r2SCAN predicts that Cu on Si's site with added H near the interface of SiO2 on Si(001) (3.6 Å into the Si from interface 1) (remark: one site in one model; not checked against measurements) has an ε(0/-1) − E_VBM, Si of 0.47 eV.